Simulation summary

* Ti on W's site in free-standing monolayer WSe2 (2H) under 2% biaxial compression: dielectric-dependent range-separated hybrid r2SCAN most stable charge with Fermi level in mid gap -1 e, highest stable charge 1 e, lowest stable charge -2 e